Computed values

Gallium-site bismuth in alpha-gallium mononitride was studied in r2SCAN with HSE06 band edges (remark: further charges may be stable), where its transition level above valence band (+2/+1) equals 1.22 eV, its transition level below conduction band (+2/+1) equals 1.98 eV, its transition level above valence band (+1/0) equals 1.96 eV and its transition level below conduction band (+1/0) equals 1.24 eV.
Within DFT-HSE06, a nitrogen-on-aluminum antisite defect in CuAu-ordered Ga0.5Al0.5N is found to have a transition level above valence band (-1/-2) of 3.96 eV and a transition level below conduction band (-1/-2) of 0.21 eV.